* Zr4RuRh in P4/mmm, (101) surface, 6.2 Å film: DFT-r2SCAN density of states within about 0.2 eV of the Fermi energy 0.829 states/eV per atom
* Se4Ta3 (11-20) in P63/m, hexagonal, d_slab = 10.0 Å: SCAN+rVV10 density of states within about 0.2 eV of the Fermi energy 0.462 states/eV per atom
* BaGe2YZn2 in P-3m1, trigonal: r²SCAN+SOC density of states within about 0.2 eV of the Fermi energy 0.554 states/eV per atom
* LiRuO3 in R-3c: optPBE-vdW density of states within about 0.2 eV of the Fermi energy 0.582 states/eV per atom
* Ca4Sb2N, (100) film, about 10 Å thick (on the ordered crystal's own axes), with Ba for the outermost Ca: mBEEF density of states within about 0.2 eV of the Fermi energy 0.753 states/eV per atom
* Fe2NiSe4 (110) in C2/m, monoclinic, d_slab = 9.9 Å: DFT-r2SCAN (remark: doubtful) density of states within about 0.2 eV of the Fermi energy 0.421 states/eV per atom, spin polarization near the Fermi level 41.43 %, largest on-site spin moment 3.271 μ_B
* Au2In2Pd3Sn in R3m, rhombohedral: DFT-PBEsol density of states within about 0.2 eV of the Fermi energy 0.361 states/eV per atom
* ordered W0.5Mo0.5SiC2 in P3m1, trigonal: DFT-PBEsol density of states within about 0.2 eV of the Fermi energy 0.439 states/eV per atom
* Ba2Ga6PdPt (11-20) in R-3m, rhombohedral, d_slab = 13.1 Å: DFT-r2SCAN (remark: doubtful: the cells may differ in a second way, such as a distortion that only some of them made, so their differences needn't come from the stated change) density of states within about 0.2 eV of the Fermi energy 0.305 states/eV per atom
* MoNb5 (010) in Cmmm, orthorhombic, d_slab = 20.5 Å: DFT-r2SCAN density of states within about 0.2 eV of the Fermi energy 1.090 states/eV per atom
* MoSi2 (001) in Pnma, orthorhombic, d_slab = 4.2 Å: DFT-PBEsol density of states within about 0.2 eV of the Fermi energy 0.453 states/eV per atom
* PtSrZn (11-20) in P-6m2, hexagonal, d_slab = 10.8 Å: DFT-r2SCAN density of states within about 0.2 eV of the Fermi energy 0.376 states/eV per atom
* PtTa (001) in Pmma, orthorhombic, d_slab = 5.0 Å: DFT-PBEsol density of states within about 0.2 eV of the Fermi energy 0.966 states/eV per atom
* CoCu in R-3m, (10-11) surface, 6.4 Å film: HISS (remark: doubtful: the run may have ended in a false, metastable or unconverged electronic or spin state) density of states within about 0.2 eV of the Fermi energy 0.253 states/eV per atom, spin polarization near the Fermi level -3.47 %, largest on-site spin moment 2.191 μ_B
* Ga3Mg3PdPt2 (10-10) in P-62m, hexagonal, d_slab = 6.0 Å: DFT-r2SCAN (remark: doubtful) density of states within about 0.2 eV of the Fermi energy 0.533 states/eV per atom
* Hf2N6ScZr3 (010) in C2/m, monoclinic, d_slab = 9.6 Å: SOGGA density of states within about 0.2 eV of the Fermi energy 0.403 states/eV per atom
* AlBa2Zn (11-20) in R3m, rhombohedral, d_slab = 8.9 Å: BEEF-vdW density of states within about 0.2 eV of the Fermi energy 1.187 states/eV per atom
* C4Ti3W (100) in I4/mmm, tetragonal, d_slab = 6.4 Å: DFT-r2SCAN density of states within about 0.2 eV of the Fermi energy 0.227 states/eV per atom
* C4Si3W (010) in Cm, monoclinic, d_slab = 7.7 Å: SG4 density of states within about 0.2 eV of the Fermi energy 0.281 states/eV per atom
* Co2Ni2Cu, (10-10) film, about 8 Å thick (on the ordered crystal's own axes), with Pt for the outermost Ni: DFT-r2SCAN density of states within about 0.2 eV of the Fermi energy 0.782 states/eV per atom, spin polarization near the Fermi level -60.86 %, largest on-site spin moment 2.128 μ_B
* BaIrO5 (010) in P-1, triclinic, d_slab = 11.6 Å: DFT-r2SCAN density of states within about 0.2 eV of the Fermi energy 0.577 states/eV per atom
* Ag2Cu7 in P-31m, (11-20) surface, 9.1 Å film: BEEF-vdW density of states within about 0.2 eV of the Fermi energy 0.306 states/eV per atom
* AgAl5Ni4 in P4/mmm, tetragonal: DFT-PBEsol density of states within about 0.2 eV of the Fermi energy 0.373 states/eV per atom
* AsRhTi (10-10) in P-62m, hexagonal, d_slab = 16.7 Å: DFT-HSE06 density of states within about 0.2 eV of the Fermi energy 0.367 states/eV per atom